First-principles data

YNiRh [P-6m2] | BEEF-vdW (remark: without LO-TO splitting) | highest zone-center phonon: 286 cm⁻¹
CsMgP [P4/nmm] | MS2 | computed smallest direct gap: 1.713 eV
SrN6 [Fddd], at 5 GPa | r²SCAN (remark: without LO-TO splitting) | highest zone-center phonon: 2220 cm⁻¹
ordered Sr0.5Ca0.5S [R-3m], under biaxial strain of +2% in the (10-10) plane | DD-RSH-CAM | computed band gap: 4.04 eV
Ca2Rh3As [R-3m], +1% biaxial strain in the (0001) plane, other dimensions held | PBEsol+DMFT | largest lasting moment of a d shell in the paramagnet: 0.068 μB | largest instantaneous moment of a d shell: 1.092 μB | mass enhancement of the quasiparticles: 1.125
ZnTl2Cl2 [I4/mmm], fixed HgTl2Cl2 cell | mBJ | computed smallest direct gap: 2.436 eV
ordered GaTe0.5S0.5 [P-3m1] | GW (G₀W₀@PBEsol) | computed band gap: 1.52 eV
Ca3Tl3SeS2Cl3 [Cm] | rVV10 (remark: without LO-TO splitting) | highest zone-center phonon: 242 cm⁻¹
ZnFeSb [P4/nmm] | PET-OMat-S (machine-learned potential) | lowest optical phonon at the zone centre (negative if imaginary): 103.5 cm⁻¹
MgZnO2 [Cmmm], +1.5% biaxial strain in the (001) plane | r²SCAN | lattice constant a: 7.883 Å | lattice constant b: 7.897 Å | lattice constant c: 3.223 Å | density: 4.029 g/cm³ | mean distance to the nearest neighbour: 1.953 Å | shortest distance from O to its first shell of neighbours: 1.942 Å
MgHg3Se4 [I-42m] | GGA-PBEsol | bulk modulus: 50 GPa
PtNi2Ge4 [R-3m] | GGA-PBEsol | bulk modulus: 141 GPa